AlB₅N₃P₃ (space group Cm, #8), neutral B vacancy (V_{B}) (site 5 of 5), 36-atom supercell | PBE+D3(BJ) | mean outward shift of the defect site's first shell of neighbours: 0.117 Å | largest shift of a host atom: 0.983 Å
MoWS3Se (space group P3m1), neutral S vacancy (site 4 of 6), 36-atom cell | PBE+D3(BJ) | mean outward shift of the defect site's first shell of neighbours: -0.004 Å | largest shift of a host atom: 0.067 Å
BaZrTe₆ (space group Amm2, #38), neutral Te vacancy (V_{Te}) (site 1 of 6), 32-atom supercell | PBE+D3(BJ) | mean outward shift of the defect site's first shell of neighbours: -0.122 Å | largest shift of a host atom: 0.283 Å
GaAlNP (space group Pmm2), neutral P vacancy, 32-atom cell | DFT (PBEsol) | mean outward shift of the defect site's first shell of neighbours: -0.233 Å | largest shift of a host atom: 0.432 Å
cubic In₂Ge₂O₇, neutral In vacancy (V_{In}), 44-atom supercell | DFT-LDA | mean outward shift of the defect site's first shell of neighbours: 0.112 Å | largest shift of a host atom: 0.121 Å
zinc-blende CdSe, neutral Se vacancy (V_{Se}), 32-atom supercell | DFT (PBE) | mean outward shift of the defect site's first shell of neighbours: -0.126 Å | largest shift of a host atom: 0.762 Å
PtNiTe₂ (space group R3m, #160), neutral Ni vacancy (V_{Ni}), 28-atom supercell | PBE+D3(BJ) | mean outward shift of the defect site's first shell of neighbours: -0.330 Å | largest shift of a host atom: 0.500 Å
Al₂Te₃ (space group R3, #146), neutral Te vacancy (V_{Te}) (site 3 of 4), 30-atom supercell | r2SCAN+D3(BJ) | mean outward shift of the defect site's first shell of neighbours: -0.323 Å | largest shift of a host atom: 0.328 Å
Zr₂N (space group P4₂/mnm, #136), neutral Zr vacancy (V_{Zr}), 24-atom supercell | DFT (PBEsol) | mean outward shift of the defect site's first shell of neighbours: 0.054 Å | largest shift of a host atom: 0.114 Å
ordered InP₀.₅As₀.₅ (space group R3m, #160), neutral As vacancy (V_{As}) (site 2 of 2), 32-atom supercell | DFT (PBEsol) | mean outward shift of the defect site's first shell of neighbours: -0.216 Å | largest shift of a host atom: 0.599 Å
Sn2Ge3Si3 (space group P3m1), neutral Si-on-Ge antisite (next to 4 Sn), 32-atom cell | DFT (PBEsol) | mean outward shift of the defect site's first shell of neighbours: -0.030 Å | largest shift of a host atom: 0.041 Å
W₂MoSi₆ (space group C2/m, #12), neutral W vacancy (V_{W}), 27-atom supercell | DFT (PBE) | mean outward shift of the defect site's first shell of neighbours: -0.058 Å | largest shift of a host atom: 0.076 Å
NaAlSi (space group P4/nmm), neutral Si vacancy, under +0.75% of biaxial strain in the (001) plane, 24-atom cell | DFT (PBEsol) | mean outward shift of the defect site's first shell of neighbours: -0.038 Å | largest shift of a host atom: 0.054 Å
vacancy-ordered double perovskite Rb₂WCl₆ (space group Fm3̄m, #225), neutral Cl vacancy (V_{Cl}), 36-atom supercell | r2SCAN meta-GGA | mean outward shift of the defect site's first shell of neighbours: 0.326 Å | largest shift of a host atom: 0.326 Å
HfZrTiN₃ (space group P3m1, #156), neutral Zr vacancy (V_{Zr}), 24-atom supercell | r2SCAN meta-GGA | mean outward shift of the defect site's first shell of neighbours: 0.060 Å | largest shift of a host atom: 0.123 Å
ordered W₀.₇₅Mo₀.₂₅Si₂ (space group Cmmm, #65), neutral W vacancy (V_{W}) (site 1 of 2), 36-atom supercell | DFT (PBE) | mean outward shift of the defect site's first shell of neighbours: -0.044 Å | largest shift of a host atom: 0.083 Å